revTPSS run on disodium tellurate (#60) finished: D_calc = 4.22 g/cm^3 [experimental value: density = 4.28 g/cm³ (orthorhombic, measured density)]
DFT (r2SCAN) run on AlHf6Ge13O38(AsO4) (P-1) finished: D_calc = 5.36 g/cm^3, energy above the convex hull of competing phases = 77 meV per atom, crystal binding energy relative to isolated atoms = 5.74 eV/atom
DFT (r2SCAN) run on Ni6GeSi (#123) finished: D_calc = 8.78 g/cm^3, energy above the convex hull of competing phases = 0 meV per atom, crystal binding energy relative to isolated atoms = 4.90 eV/atom, Fermi-level density of states = 0.52 per eV per atom
DFT (r2SCAN) run on scandium magnesium hafnium arsenide (Sc2MgHfAs4) (#139) finished: D_calc = 6.00 g/cm^3, energy above the convex hull of competing phases = 20 meV per atom, crystal binding energy relative to isolated atoms = 4.70 eV/atom, Fermi-level density of states = 0.11 per eV per atom
DFT (r2SCAN) run on Zr3Sb (P4/mmm), no spin finished: D_calc = 7.18 g/cm^3, crystal binding energy relative to isolated atoms = 5.42 eV/atom, Fermi-level density of states = 0.967 per eV per atom
DFT (r2SCAN) run on sodium rhodium ruthenium oxide (NaRhRuO4) (#62) finished: D_calc = 6.48 g/cm^3, energy above the convex hull of competing phases = 22 meV per atom, crystal binding energy relative to isolated atoms = 4.72 eV/atom
DFT (r2SCAN) run on strontium manganese tantalum oxide (Sr2MnTaO6) (#87) finished: D_calc = 6.75 g/cm^3, energy above the convex hull of competing phases = -22 meV per atom, crystal binding energy relative to isolated atoms = 6.23 eV/atom
DFT (r2SCAN) run on Ca3CuGa2P3S (#166) finished: D_calc = 3.60 g/cm^3, energy above the convex hull of competing phases = 13 meV per atom, crystal binding energy relative to isolated atoms = 4.08 eV/atom, Fermi-level density of states = 0.03 per eV per atom
r²SCAN+U run on calcium neodymium copper oxide (Ca16NdCu31O64) (#2) finished: D_calc = 5.05 g/cm^3, energy above the convex hull of competing phases = 23 meV per atom
hybrid DFT (HSE06) run on lanthanum neodymium tantalum oxide (LaNd2TaO7) (#63) finished: D_calc = 7.48 g/cm^3, energy above the convex hull of competing phases = -5 meV per atom
DFT (r2SCAN) run on LaNiC2 (Amm2) finished: D_calc = 6.61 g/cm^3, energy above the convex hull of competing phases = -33 meV per atom, crystal binding energy relative to isolated atoms = 6.30 eV/atom, Fermi-level density of states = 0.51 per eV per atom
DFT (r2SCAN) run on barium magnesium orthosilicate (#198) finished: D_calc = 3.77 g/cm^3, energy above the convex hull of competing phases = 70 meV per atom, crystal binding energy relative to isolated atoms = 5.94 eV/atom
DFT (r2SCAN) run on Pt-Cu compound Pt3Cu4 (#166) finished: D_calc = 14.89 g/cm^3, energy above the convex hull of competing phases = 76 meV per atom, crystal binding energy relative to isolated atoms = 4.76 eV/atom, Fermi-level density of states = 0.40 per eV per atom
DFT (r2SCAN) run on Ba7In4HfNb4O24 (#160) finished: D_calc = 6.86 g/cm^3, crystal binding energy relative to isolated atoms = 6.02 eV/atom
r²SCAN+rVV10 run on Hg3Zn3Se4S2 (#115) finished: D_calc = 6.70 g/cm^3, energy above the convex hull of competing phases = 47 meV per atom, crystal binding energy relative to isolated atoms = 2.56 eV/atom
DFT (r2SCAN) run on nickel vanadium oxide (NiV3O6) (#148) finished: D_calc = 5.23 g/cm^3, energy above the convex hull of competing phases = 27 meV per atom, crystal binding energy relative to isolated atoms = 5.93 eV/atom, Fermi-level density of states = 0.49 per eV per atom
r²SCAN+rVV10 run on NaCl-type barium monoxide finished: D_calc = 6.06 g/cm^3, energy above the convex hull of competing phases = -513 meV per atom, crystal binding energy relative to isolated atoms = 5.37 eV/atom [experimental value: density = 5.992 g/cm³ (cubic, single crystal, 298 K), cohesive energy = 983 kJ/mol (298.15 K, enthalpy of atomisation at 298 K)]
DFT (r2SCAN) run on Sm4IrGa12 (Im-3m) finished: D_calc = 8.38 g/cm^3, energy above the convex hull of competing phases = 35 meV per atom, Fermi-level density of states = 0.27 per eV per atom
r²SCAN+rVV10 run on titanium niobium zinc antimonide (Ti4Nb2ZnSb) (#47) finished: D_calc = 6.83 g/cm^3, crystal binding energy relative to isolated atoms = 4.94 eV/atom, Fermi-level density of states = 0.896 per eV per atom
DFT (r2SCAN) run on K2Cr2AsS3 (#166) finished: D_calc = 3.48 g/cm^3, energy above the convex hull of competing phases = 115 meV per atom, crystal binding energy relative to isolated atoms = 3.51 eV/atom, Fermi-level density of states = 0.20 per eV per atom
DFT (r2SCAN) run on TaMo2Te5I (#59) finished: D_calc = 7.60 g/cm^3, energy above the convex hull of competing phases = 47 meV per atom, crystal binding energy relative to isolated atoms = 3.86 eV/atom
DFT (r2SCAN) run on Na2La2Ag(BO3)3 (#46) finished: D_calc = 4.68 g/cm^3, energy above the convex hull of competing phases = 17 meV per atom, crystal binding energy relative to isolated atoms = 6.05 eV/atom
DFT (r2SCAN) run on Sc2Th5S8 (Immm) finished: D_calc = 7.10 g/cm^3, energy above the convex hull of competing phases = 60 meV per atom, crystal binding energy relative to isolated atoms = 6.16 eV/atom, Fermi-level density of states = 0.57 per eV per atom
DFT (r2SCAN) run on K2Mg4TiF14 (C2/m) finished: D_calc = 3.09 g/cm^3, energy above the convex hull of competing phases = 14 meV per atom, crystal binding energy relative to isolated atoms = 4.91 eV/atom